Simulation summary

At the DFT-PBEsol level, the band of the Si-H stretch of SiH bonded to three Si (one mode per cell) at the reacting site after the step SiH3CH3(g) → SiH2CH3* + H* (at the two atoms of one dimer (bare Si and bare Si)) on clean Si(001)-2×1 (2.4 nm² cell) (remark: not checked against measurements; the product may have lower forms) shows an out-of-plane IR intensity per cell of 9.0 km/mol. At the DFT-PBEsol level, the band of the Ru-C stretch of CH bonded to two C and Ru (mixed with the skeletal bend at Ru bonded to five C and two O; skeletal bend at CH bonded to two C and Ru; one mode per cell) at the reacting site after the step O-H* + Ru(EtCp)(dmpd) → O-Ru(EtCp)* + Hdmpd (dmpd = 2,4-dimethylpentadienyl) on hydroxylated α-cristobalite SiO2(101) (single silanols, 4.9 OH/nm²) (1.6 nm² per periodic cell) (remark: not checked against measurements; the product may have lower forms; less sure, as it couples to atoms that were held) shows an out-of-plane IR intensity per cell of 0.7 km/mol.